Computed values

Q: What does r²SCAN give for a (100)-oriented Bi2 Pd4 Sb2 Zr3 surface (No. 121) (terminated by 2 Pd over Zr3Bi2Sb2)?
A: The energy of occupied surface states above the valence band maximum is 0.15 eV, the empty surface state depth below EC is 0.17 eV and the isotropic part of the surface stress tensor (positive for tension) is 1.2 N/m.